Computed values

We ran GGA-PBEsol on S substituting for O (site 2 of 2) in 9R-BaRuO3 (R-3m) (1 in 18) and found that its DOS near E_F (about ±0.4 eV) is 0.595 states/eV per atom.
When Ga2PtIrBa (P4/nmm) is calculated with MVS, the DOS near E_F (about ±0.4 eV) is 0.421 states/eV per atom.
When Mn substituting for Cr in CrTaC2 (R-3m) (14.3% Mn) is calculated with optB86b-vdW, the DOS near E_F (about ±0.4 eV) is 0.553 states/eV per atom, the spin polarisation in the vicinity of the Fermi level is 26.50 %, the net spin magnetization integrated over the cell is 11.13 μB and the highest spin moment of any atom is 2.017 μB.
We ran OFR2 on the Vac(S)⁰ defect (next to 1 Mo and 2 Nb) in VMoNb2S8 (Pmm2) (supercell of 24 atoms) and found that its DOS near E_F (about ±0.4 eV) is 0.406 states/eV per atom, its spin polarisation in the vicinity of the Fermi level is -22.41 %, its net spin magnetization integrated over the cell is 4.626 μB and its highest spin moment of any atom is 1.135 μB.
We ran GGA-PBEsol on CuCaBN (P4/nmm) and found that its DOS near E_F (about ±0.4 eV) is 0.259 states/eV per atom.
When MnCrNb2 (Fm-3m) is calculated with r²SCAN, the DOS near E_F (about ±0.4 eV) is 0.756 states/eV per atom.
When the V(Ge)⁰ defect in Ti3Zr3Ge2P (P-62m) (supercell of 27 atoms) is calculated with r²SCAN, the DOS near E_F (about ±0.4 eV) is 0.562 states/eV per atom.
We ran vdW-DF2 on USeTe (Pnma) and found that its DOS near E_F (about ±0.4 eV) is 1.194 states/eV per atom, its spin polarisation in the vicinity of the Fermi level is 90.26 % and its highest spin moment of any atom is 2.109 μB.
We ran BEEF-vdW on Cu2Au8Mn (C2/m) and found that its DOS near E_F (about ±0.4 eV) is 0.304 states/eV per atom, its spin polarisation in the vicinity of the Fermi level is -8.30 % and its highest spin moment of any atom is 3.984 μB.
When a neutral W-on-Te antisite (site 1 of 3) in NbW3S5Te3 (P3m1) (36-atom cell) is calculated with DFT-LDA, the DOS near E_F (about ±0.4 eV) is 0.404 states/eV per atom.
We ran HSE on the La(Mg)⁰ defect (next to 2 Cu, 5 La, 4 Mg and 1 Pt) in CuPtLa2Mg4 (Amm2) (supercell of 32 atoms) and found that its DOS near E_F (about ±0.4 eV) is 0.528 states/eV per atom.
We ran r2SCAN+rVV10 on the Co(Hf)⁰ defect (next to 12 Co, 3 Hf and 1 Nb) in Co8NbHf3 (R3m) (supercell of 36 atoms) and found that its DOS near E_F (about ±0.4 eV) is 0.945 states/eV per atom, its spin polarisation in the vicinity of the Fermi level is -22.92 %, its net spin magnetization integrated over the cell is 28.85 μB and its highest spin moment of any atom is 1.732 μB.
When Mg2Pt2ZnIn (P-4m2) is calculated with HISS (remark: doubtful), the DOS near E_F (about ±0.4 eV) is 0.352 states/eV per atom and the ΔE_mix vs. F-43m MgPtIn and F-43m MgPtZn is 21.64 meV atom⁻¹.
We ran r²SCAN on the Ni(Mn) defect (4-fold site) in Mn3Y3S8 (R-3m) (1-in-6 replacement) (remark: not the ground state; doubtful: the run may have ended in a false, metastable or unconverged electronic or spin state) and found that its DOS near E_F (about ±0.4 eV) is 0.264 states/eV per atom, its spin polarisation in the vicinity of the Fermi level is 30.50 %, its net spin magnetization integrated over the cell is 24.79 μB and its highest spin moment of any atom is 4.353 μB.
We ran r²SCAN on the Au(Cu) defect in AlGa2CuSr (I-4m2) (1-in-5 replacement) and found that its DOS near E_F (about ±0.4 eV) is 0.345 states/eV per atom.
We ran HSE on the V(Ir)⁰ defect in Ir2BaO6 (P-31m) (supercell of 27 atoms) and found that its DOS near E_F (about ±0.4 eV) is 0.302 states/eV per atom.
We ran GGA-PBEsol on RhPd3As8 (R-3) and found that its DOS near E_F (about ±0.4 eV) is 0.309 states/eV per atom.
When Bi substituting for Ta in 2H-TaS2 (P63/mmc) (25% Bi) is calculated with r²SCAN, the DOS near E_F (about ±0.4 eV) is 0.622 states/eV per atom.
We ran HSE on the Ni(Al) defect (5-fold site) in Al3Zn4MgCa2 (C222) (1-in-9 replacement) and found that its DOS near E_F (about ±0.4 eV) is 0.405 states/eV per atom.
We ran GGA-PBEsol on Nb2CuCS2 (P3m1) and found that its DOS near E_F (about ±0.4 eV) is 0.285 states/eV per atom.
When Ti4RuIr7Al4 (Amm2) (middle pair) is calculated with GGA-PBEsol, the DOS near E_F (about ±0.4 eV) is 0.302 states/eV per atom and the pair binding energy (negative = bound) is -0.042 eV.
We ran r2SCAN+SOC on Au3CuSn3 (R-3) and found that its DOS near E_F (about ±0.4 eV) is 0.325 states/eV per atom.
When the Cd(Ga) defect in Ga4Zn3Mg2 (Fmmm) (1-in-16 replacement) is calculated with HSE, the DOS near E_F (about ±0.4 eV) is 0.297 states/eV per atom.
When Hf substituting for Ta (10-fold site) in Ta2Ni3 (P4/nmm) (1 in 16) is calculated with HSE, the DOS near E_F (about ±0.4 eV) is 0.323 states/eV per atom.